[r²SCAN] InP (space group F-43m), ordered alloy with S on 1 of 8 P sites, neutral In8P7S cell of symmetry F-43m, in tension along [111], other stresses relaxed: distance between the In-S neighbours that the load stretches most (at 12.5% tensile strain) = 2.994 Å, distance between the In-S neighbours that the load stretches most (at 13.8% tensile strain) = 3.212 Å, distance between the In-S neighbours that the load stretches most (at 14.4% tensile strain) = 3.314 Å, distance between the In-S neighbours that the load stretches most (at 14.7% tensile strain) = 3.417 Å, distance between the In-S neighbours that the load stretches most (at 15% tensile strain) = 3.710 Å